| Crystal | System | Method | Remark | Electron barrier shift ΔΦ_e at the upper interface (nonstoichiometric minus stoichiometric) [eV] |
|---|---|---|---|---|
| metal-ferroelectric-metal stack of (111)-oriented Pca2_1 Hf0.5Zr0.5O2 and Pt(111) electrodes at zero bias | 6 cation planes thick, ordered alloy, fcc Pt strained to fit the film, abrupt single-domain model, polarization counted from cubic fluorite, with Al in place of all the outermost cations and 1/2 O removed for each outermost cation at its top interface, polarized toward the top interface | LDA on r²SCAN+rVV10 geometries | not checked against measurements; an electrode reconstructed; an electrode reconstructed in the reference capacitor | 0.44 |